Computed values

r2SCAN+rVV10 run on ZnAl(HAsO4)(AsO4)·2H2O (P21), no spin finished: volume per atom = 10.4 Å^3/atom
DFT (r2SCAN) run on AlCo2Gd2 (Immm, no. 71) finished: B0 = 79 GPa
an optimally tuned hybrid (PBE-based, with a spin-orbit correction) run on Al2Zn3Te6 (C2, no. 5) finished: calculated smallest vertical gap minus fundamental gap at the optimally tuned hybrid level = 0.10 eV
r2SCAN+U run on Fe6Ba2O11 (Pnnm, no. 58) finished: maximum local magnetic moment = 3.99 μ_B, volume magnetization μ0M = 0.00 T, magnetic energy difference ΔE = E_other − EFM (lowest-energy other order) = -241 meV per magnetic atom
DFT (r2SCAN) run on GaZr2N (P63/mmc, no. 194), isolated O solute atom finished: ΔH_sol(O on N site) = -4.43 eV, heat of solution of oxygen on the nitrogen sublattice at the solubility limit = 0.89 eV, O_N defect relaxation volume ΔV_rel = -0.8 Å^3
r2SCAN+U+rVV10 run on VTiO3(11-20) slab (R3c, no. 161) finished: surface formation energy = 1.88 J/m²
DFT (r2SCAN) run on Co3Mn2Si (Cmmm, no. 65) finished: elongation of the equilibrium crystal shape = 1.01, ECS flatness = 1.09, weighted surface energy of the Wulff shape = 2.339 J/m², E_form (5 nm NP) = -0.127 eV/atom, Wulff shape sphericity Ψ = 0.96
DFT (r2SCAN) run on Ga8FeSc2 (P4/mmm, no. 123) finished: maximum local magnetic moment = 1.87 μ_B, volume magnetization μ0M = 0.00 T, absolute spin polarisation at the Fermi level = 0.00 %, magnetic energy difference ΔE = E_other − EFM (lowest-energy other order) = -142 meV per magnetic atom
DFT (r2SCAN) run on Sc5InN4 (R-3m) finished: volume per atom = 13.6 Å^3/atom
DFT (r2SCAN) run on In6Cu6Ca (Immm, no. 71) finished: B0 = 90 GPa
DFT (r2SCAN) run on TaLi7O6 (P1, no. 1) finished: formation energy = -2.40 eV/atom
DFT (r2SCAN) run on CuIrLa (Imma, no. 74) finished: total magnetic moment per atom = 0.00 Bohr magnetons per atom
r2SCAN+rVV10 run on BiAcTe (I4/mmm, no. 139), neutral vacant tellurium site (Va(Te)) finished: total magnetic moment difference (cell with one vacancy minus perfect cell) = 0.00 μ_B
r2SCAN+rVV10 run on PbLa2Te (R-3m, no. 166) finished: shear elastic modulus = 28 GPa, E = 70 GPa
hybrid DFT (HSE06) run on HgSn(BO3)2 (R-3) finished: calculated band gap Eg = 3.57 eV
the study of adsorption in BEEF-vdW (on RPBE's structures) run on Ga2Ta3N(110) slab (P4132, no. 213) finished: BEEF-vdW uncertainty in the adsorption energy of CO = 0.15 eV
r2SCAN+rVV10 run on AuK2I (P21/m, no. 11) finished: volume per atom = 36.4 Å^3/atom
hybrid DFT (HSE06) run on Ru2ThP2 (Pnma, no. 62) finished: calculated smallest direct band-gap energy Eg,dir = 0.67 eV
DFT (r2SCAN) run on Zr5HfC5(010) slab (C2/m, no. 12) finished: surface formation energy = 1.64 J/m²
DFT (r2SCAN) run on ZnBaOSe(10-10) slab (P63mc, no. 186) finished: ionisation energy = 4.85 eV
r2SCANh run on MoSn7O16 (P-1, no. 2) finished: formation energy = -1.77 eV/atom
derived from a search for surface states (r2SCAN) run on Be4CdTe5 (I-4, no. 82) (remark: may differ on a face or cut of like energy) finished: surface-to-bulk band gap ratio (semilocal DFT) = 87 %
r2SCAN+rVV10 run on germanium diselenide(010) slab (Fdd2, no. 43), against: water (remark: about 0.4 eV more on a face of like energy) finished: ionization potential (semilocal DFT) = 5.91 eV, depth of the conduction band minimum below the vacuum level in semilocal DFT = 4.09 eV
DFT (r2SCAN) run on AgRhBa2(0001) slab (P63/mmc, no. 194) finished: adsorption energy of the undissociated N2 molecule with the r²SCAN meta-GGA = -0.42 eV